Computed values

Task: estimate the r2SCAN+rVV10 result for initially bare Al(110), after adsorbing 1.1 S per nm² (0.90 nm² cell) (remark: from a provisional projection).
Answer: ICOHP(S-Al), mean for added S bonded to 2 Al -6.03 eV and mean S-Al bond order (ICOBI) for added S bonded to 2 Al 0.89